DFT results

| formula | system | theory | remark | formation energy with Fermi level at valence band top (charge +2) [eV] | formation energy with Fermi level at valence band top (charge +1) [eV] | formation energy with Fermi level at valence band top (charge 0) [eV] | formation energy with Fermi level at valence band top (charge -2) [eV] |
|---|---|---|---|---|---|---|---|
| tetragonal SrTiO₃ | strontium vacancy defect (Vac(Sr)), at the chemical potential limit most favorable to the defect | r²SCAN with HSE06 band edges | further charges may be stable; By its imaginary polar vibration the perfect crystal would distort at 0 K, and these numbers are for the undistorted form | 2.57 | 3.09 | 3.83 | 4.58 |